First-principles data

When Cd on Ga's site next to interstitial H in zinc-blende GaP (F-43m) (charge 0, C3v symmetry) is calculated with r2SCAN, the length of the H–P bond at the defect center in a supercell of 64 lattice sites with single-k-point sampling is 1.398 Å and the net spin magnetic moment is 0 Bohr magnetons.